Q: What does HSE06 give for C on Si's site with added H near the interface of nitrided SiO2 on the polar faces of 4H-SiC (3.2 Å into the 4H-SiC from interface 1, the Si face, (0001), of 4H-SiC against nitrided SiO2) (remark: one site in one model; the passivant doesn't stay bonded at the defect; not checked against measurements)?
A: The binding energy (positive if bound) relative to interstitial H 4.9 Å into the 4H-SiC (Fermi level at the VBM of 4H-SiC) is 2.17 eV and the binding energy (positive if bound) relative to interstitial H 4.9 Å into the 4H-SiC (Fermi level at mid-gap of 4H-SiC) is 2.68 eV.